The reaction [C4H9S]* + AlHMe2 → Me* + [C4H9S]AlHMe (AlHMe2 = hydridodimethylaluminium) at a full inhibitor layer of butanethiol (bound by BuSH → C4H9S* + ½ H2; 5.6 per nm²) on clean TiN(100) (1.78 nm² cell) was studied in r2SCAN+rVV10 (remark: not checked against measurements; other bonds change too; the reference layer relaxed to a lower form), where its ΔE, separated reactants → separated products equals 1.18 eV.
The reaction Si-H* + MoOCl4 → Si-MoOCl3* + HCl on (110)-oriented silicon terminated with one hydrogen per topmost surface atom (1.25 nm² cell) was studied in optB88-vdW//r2SCAN+rVV10 (remark: r2SCAN+rVV10 missed its lab check on barriers; a lower path may exist; a spin crossing wasn't calculated; its electronic state is in doubt), where its ETS relative to the separated reactants equals 0.72 eV.
Within transition-state theory on rev-vdW-DF2//r2SCAN+rVV10, the reaction [C4H9S]* + Ru(EtCp)2 → EtCp* + [C4H9S]Ru(EtCp) (Ru(EtCp)2 = bis(ethylcyclopentadienyl)ruthenium) at a full inhibitor layer of butanethiol (bound by BuSH + OH* → C4H9S* + H2O; 5.5 per nm²) on hydroxylated wurtzite ZnO(0001) (5.6 bridging OH/nm²) (1.44 nm² cell, gas at 10 Pa) (remark: not checked against measurements; from a constrained structure, not a true saddle; the polar slab has an unscreened field; with estimated vibrations) is found to have an activation energy for reaction out of the adsorbed state from the Arrhenius equation at 250 °C of 8.88 eV, a base-10 logarithm of the unimolecular rate constant from the adsorbed state in s⁻¹ at 250 °C of -71.9 and a decadic logarithm of the reaction probability per incident molecule at 250 °C of -87.2.
The reaction O-H* + Hf(NMe2)4 → O-Hf(NMe2)3* + HNMe2 (Hf(NMe2)4 = tetrakis(dimethylamido)hafnium) at a full inhibitor layer of acetylacetone (enol) (bound by Hacac + OH* → C5H7O2* + H2O; 2.5 per nm²) on native-oxide model for ruthenium consisting of a disordered RuO2 layer on Ru(0001) with 3.8 OH per square nanometre (1.57 nm² cell, gas at 10 Pa) was studied in transition-state theory on optB88-vdW//r2SCAN+rVV10 (remark: not checked against measurements; an upper limit; assumes that the by-product leaves freely; its electronic state is in doubt; one patch of a glass that a learned potential made; the final products' energy is unknown; with estimated vibrations), where its log10 of the net rate per site in s⁻¹ at 150 °C, for this reaction in the absence of competing ones equals 4.1, its log10 of the net rate per site in s⁻¹ at 250 °C, for this reaction in the absence of competing ones equals 4.1 and its log10 of the net rate per site in s⁻¹ at 350 °C, for this reaction in the absence of competing ones equals 3.8.
Within transition-state theory on r2SCAN+rVV10, the reaction Mo(CO)6 → Mo(CO)5* + CO at a full inhibitor layer of octylphosphonic acid (bound by OctPO3H2 → OctPO3H2*; 4.5 per nm²) on non-crystalline Al2O3 with 7.2 surface OH groups per square nanometer (1.11 nm² cell, gas at 10 Pa) (remark: not checked against measurements; a structure isn't fully relaxed; from a constrained structure, not a true saddle; one patch of a glass that a learned potential made; the final products' energy is unknown; the reference layer relaxed to a lower form; the slab has a lower form; with estimated vibrations) is found to have a log10 of the net rate per site in s⁻¹ at 150 °C, for this reaction in the absence of competing ones of -73.0, a log10 of the net rate per site in s⁻¹ at 250 °C, for this reaction in the absence of competing ones of -59.1 and a log10 of the net rate per site in s⁻¹ at 350 °C, for this reaction in the absence of competing ones of -49.7.
The reaction Cl* + Si3H8 → H* + SiH(SiH3)2Cl on dimerized (100) face of Si0.5Ge0.5 (2×1 reconstruction, every dimer atom singly Cl-terminated) (1.22 nm² cell) was studied in r2SCAN+rVV10 (remark: not checked against measurements; one random arrangement of the alloy), where its reaction energy to the adsorbed products, relative to the separated reactants equals -0.57 eV, its ΔE, separated reactants → separated products equals -0.20 eV and its E_des of the gaseous product equals 0.37 eV.
Within transition-state theory on optB88-vdW//r2SCAN+rVV10, tetrakis(dimethylamido)hafnium adsorbed on θ-TaN(0001) slab with a complete layer of NH sitting where the next N atoms would be (0.89 nm² cell, gas at 10 Pa) (remark: not checked against measurements; a structure isn't fully relaxed; its electronic state is in doubt) is found to have a log10 of the equilibrium fractional coverage of the molecular (non-dissociated) precursor state at 250 °C, ignoring its reactions of -5.6.
The reaction O-H* + GaMe3 → O-GaMe2* + CH4 (GaMe3 = trimethylgallium) at a full inhibitor layer of butanethiol (bound by BuSH + OH* → C4H9S* + H2O; 3.3 per nm²), less one molecule per cell, on non-crystalline HfO2 with 6.7 surface OH groups per square nanometer (1.19 nm² cell) was studied in ωB97M-V//r2SCAN+rVV10 (remark: not checked against measurements; one patch of a glass that a learned potential made), where its ETS relative to the separated reactants equals 0.03 eV, its energy barrier with respect to the adsorbed state equals 1.07 eV, its increase in TS energy caused by the inhibitor, relative to the uninhibited surface, each at its best site equals 0.40 eV, its reaction energy to the adsorbed products, relative to the separated reactants equals -1.04 eV and its ΔE, separated reactants → separated products equals -0.89 eV.
The reaction [C2H6N]* + Ru(EtCp)2 → EtCp* + [C2H6N]Ru(EtCp) (Ru(EtCp)2 = bis(ethylcyclopentadienyl)ruthenium) at a full inhibitor layer of (dimethylamino)trimethylsilane (bound by SiMe3(NMe2) → SiC3H9* + C2H6N*; 0.7 per nm²) on dried amorphous SiO2, with strained, exposed Si and 1.4 free OH per nm² (1.45 nm² cell) was studied in r2SCAN+rVV10 (remark: not checked against measurements; one patch of a glass that a learned potential made; the slab has a lower form), where its reaction energy to the adsorbed products, relative to the separated reactants equals 2.12 eV and its ΔE, separated reactants → separated products equals 3.10 eV.
Within optB88-vdW//r2SCAN+rVV10, the reaction C8H18O3P* + H2O → OctPO3H2 + OH* at a full inhibitor layer of octylphosphonic acid (bound by OctPO3H2 + NH2* → PC8H18O3* + NH3; 4.3 per nm²) on amorphous Si3N4 with 4.3 NH2 and 4.3 NH per nm² (1.16 nm² cell) (remark: r2SCAN+rVV10 missed its lab check on layers' densities and losses; its edge-sharing tetrahedra may be unusually reactive; one patch of a glass that a learned potential made; the slab has a lower form) is found to have an energy barrier with respect to the adsorbed state of 1.13 eV, an ETS relative to the separated reactants of 1.02 eV, a reaction energy to the adsorbed products, relative to the separated reactants of 0.07 eV, a ΔE, separated reactants → separated products of 2.38 eV and an E_des of the gaseous product of 2.31 eV.
The reaction MoCl5 → MoCl4* + Cl* at a full inhibitor layer of (dimethylamino)trimethylsilane (bound by SiMe3(NMe2) → SiC5H14N* + ½ H2; 2.0 per nm²), less one molecule per cell, on bare Rh(111) (0.99 nm² cell, gas at 10 Pa) was studied in transition-state theory on r2SCAN+rVV10 (remark: not checked against measurements; r2SCAN+rVV10's magnetism here may be an artefact; with estimated vibrations), where its activation energy for reaction out of the adsorbed state from the Arrhenius equation at 400 °C equals 0.07 eV, its log10 of the forward prefactor in s⁻¹ at 400 °C, with the adsorbed state as the initial state equals 13.2, its base-10 logarithm of the unimolecular rate constant from the adsorbed state in s⁻¹ at 400 °C equals 12.6, its decadic logarithm of the reverse reaction rate constant, k in s⁻¹, at 400 °C equals 6.7 and its decadic logarithm of the reaction probability per incident molecule at 400 °C equals 0.0.
Within rev-vdW-DF2//r2SCAN+rVV10, the reaction Ru(CO)3(tmm·H)* + H2 → RuH(CO)3* + tmm·H2 on amorphous MoO3 with 4.1 OH per nm² (a model of molybdenum's native oxide), carrying the product of O-H* + Ru(tmm)(CO)3 → O-Ru(CO)3(tmm·H)* (1.46 nm² cell) (remark: not checked against measurements; one patch of a glass that a learned potential made) is found to have an energy barrier with respect to the adsorbed state of 1.43 eV, an ETS relative to the separated reactants of 1.20 eV, a reaction energy to the adsorbed products, relative to the separated reactants of -0.33 eV, a ΔE, separated reactants → separated products of 0.39 eV and an E_des of the gaseous product of 0.72 eV.
Within rev-vdW-DF2//r2SCAN+rVV10, the reaction HfCl4 → HfCl3* + Cl* at a full inhibitor layer of butanethiol (bound by BuSH → C4H9S* + ½ H2; 5.7 per nm²), less one molecule per cell, on bare Ir(111) (1.59 nm² cell) (remark: not checked against measurements) is found to have an ETS relative to the separated reactants of 0.60 eV, an energy barrier with respect to the adsorbed state of 1.24 eV, an increase in TS energy caused by the inhibitor, relative to the uninhibited surface, each at its best site of 1.91 eV and a reaction energy to the adsorbed products, relative to the separated reactants of -0.25 eV.
Within transition-state theory on rev-vdW-DF2//r2SCAN+rVV10, tetrakis(dimethylamido)hafnium adsorbed on a full inhibitor layer of benzoic acid (bound by PhCOOH → C7H5O2* + ½ H2; 2.0 per nm²), less one molecule per cell, on pristine W(110) (1.48 nm² cell, gas at 10 Pa) (remark: not checked against measurements; with estimated vibrations) is found to have a log10 of the equilibrium fractional coverage of the molecular (non-dissociated) precursor state at 250 °C, ignoring its reactions of -2.8.
The reaction MoCl5 → MoCl4* + Cl* at a full inhibitor layer of 3-hexyne (bound by hexyne + H* → C6H11*; 2.8 per nm²) on model of the native oxide film on cobalt, wurtzite CoO(0001) with bridging OH at a surface density of 5.7 nm⁻² (1.40 nm² cell, gas at 10 Pa) was studied in transition-state theory on r2SCAN+rVV10 (remark: not checked against measurements; from a constrained structure, not a true saddle; its electronic state is in doubt; with estimated vibrations), where its decadic logarithm of the reverse reaction rate constant, k in s⁻¹, at 400 °C equals 3.2.
Within transition-state theory on r2SCAN+rVV10, the reaction Hf(NMe2)4 → Hf(NMe2)3* + NMe2* (Hf(NMe2)4 = tetrakis(dimethylamido)hafnium) at a full inhibitor layer of phenol (bound by phenol → C6H5O* + ½ H2; 2.5 per nm²), less one molecule per cell, on bare Ru(0001) (1.57 nm² cell, gas at 10 Pa) (remark: not checked against measurements; the inhibitors move aside, over an unknown barrier; with estimated vibrations) is found to have a log10 of the forward prefactor in s⁻¹ at 250 °C, with the adsorbed state as the initial state of 8.6 and a base-10 logarithm of the unimolecular rate constant from the adsorbed state in s⁻¹ at 250 °C of 3.1.
Within r2SCAN+rVV10, the reaction HfCp(NMe2)3 → Hf(NMe2)3* + C5H5* (HfCp(NMe2)3 = (cyclopentadienyl)tris(dimethylamido)hafnium) on pristine Pt(111) (1.07 nm² cell) (remark: not checked against measurements; its electronic state is in doubt) is found to have a ΔE_rxn (separated reactants → adsorbed products, surface annealed) of -4.31 eV.
Within transition-state theory on optB88-vdW//r2SCAN+rVV10, the reaction Mo(PhEt)2 → Mo(PhEt)* + PhEt (Mo(PhEt)2 = bis(ethylbenzene)molybdenum) on 4H-SiC(0001), with one H on each top Si atom (0.98 nm² cell, gas at 10 Pa) (remark: r2SCAN+rVV10 missed its lab check on sticking probabilities; a lower path may exist; crowded by its periodic images; on the hexagonally stacked one of this polytype's two terraces) is found to have an activation energy for reaction out of the adsorbed state from the Arrhenius equation at 250 °C of 2.15 eV and a base-10 logarithm of the unimolecular rate constant from the adsorbed state in s⁻¹ at 250 °C of -7.7.
The reaction O-H* + Mo(cht)(CO)3 → O-Mo(CO)3(cht·H)* (Mo(cht)(CO)3 = tricarbonyl(cycloheptatriene)molybdenum) on hydroxylated m-ZrO2(-111), bridging OH coverage 4.5 nm⁻² (1.33 nm² cell, gas at 10 Pa) was studied in transition-state theory on r2SCAN+rVV10 (remark: this method missed its lab check on sticking probabilities; a lower, reacted state exists; includes a rearrangement of the surface; the product can fall back, so it assumes a further step that takes 1 s), where its log10 of the net rate per site in s⁻¹ at 150 °C, for this reaction in the absence of competing ones equals -7.1, its log10 of the net rate per site in s⁻¹ at 250 °C, for this reaction in the absence of competing ones equals -8.6, its log10 of the net rate per site in s⁻¹ at 350 °C, for this reaction in the absence of competing ones equals -9.6 and its log10 of the net rate per site in s⁻¹ at 450 °C, for this reaction in the absence of competing ones equals -10.3.
H2 adsorbed on amorphous TiO2 with 4.1 OH per nm², carrying the product of O-H* + RuCp2 → O-Ru(C5H5)* + CpH (1.46 nm² cell, gas at 10 Pa) was studied in transition-state theory on r2SCAN+rVV10 (remark: not checked against measurements; includes a rearrangement of the surface; one patch of a glass that a learned potential made), where its log10 of the equilibrium fractional coverage of the molecular (non-dissociated) precursor state at 250 °C, ignoring its reactions equals -7.3.
Within transition-state theory on optB88-vdW//r2SCAN+rVV10, the reaction MoO2Br* + H2 → MoHOBr(OH)* on Cu2O(100) with 5.6 bridging OH per nm² (a model of copper's native oxide), carrying the product of O-H* + MoO2Br2 → O-MoO2Br* + HBr (1.43 nm² cell, gas at 10 Pa) (remark: not checked against measurements; a lower path may exist; the path was followed in a higher electronic state; with estimated vibrations) is found to have a base-10 logarithm of the unimolecular rate constant from the adsorbed state in s⁻¹ at 250 °C of -4.7.
HfCl4 adsorbed on a full inhibitor layer of 1,2-ethanedithiol (bound by ethanedithiol → C2H5S2* + ½ H2; 6.1 per nm²), less one molecule per cell, on bare Cu(111) (1.48 nm² cell, gas at 10 Pa) was studied in transition-state theory on rev-vdW-DF2//r2SCAN+rVV10 (remark: not checked against measurements; the reference layer relaxed to a lower form; with estimated vibrations), where its log10 of the equilibrium fractional coverage of the molecular (non-dissociated) precursor state at 250 °C, ignoring its reactions equals -2.7.
Within r2SCAN+rVV10, the reaction O-H* + MoCl5 → O-MoCl4* + HCl at a full inhibitor layer of trimethoxy(propyl)silane (bound by Si(nPr)(OMe)3 + H* → SiC5H13O2* + CH4O; 1.6 per nm²), less one molecule per cell, on amorphous Ta2O5 with 4.7 OH per nm² (1.27 nm² cell) (remark: one patch of a glass that a learned potential made; the slab has a lower form) is found to have a H–Cl distance between the reacting atoms in the transition state of 1.51 Å, a Mo–O distance between the reacting atoms in the transition state of 1.87 Å, an O–H distance between the reacting atoms in the transition state of 1.25 Å and a Mo–Cl distance between the reacting atoms in the transition state of 2.81 Å.
The reaction Ge-H* + Si2H6 → Ge-SiH3* + SiH4 on Ge(100)-(2×1) with H-Ge-Ge-H surface dimers (one H per dimer atom) (1.28 nm² cell) was studied in ωB97M-V//r2SCAN+rVV10 with a CCSD(T) cluster correction (remark: not checked against measurements; other bonds change too), where its reaction energy to the adsorbed products, relative to the separated reactants equals -0.66 eV, its ΔE, separated reactants → separated products equals -0.48 eV and its E_des of the gaseous product equals 0.18 eV.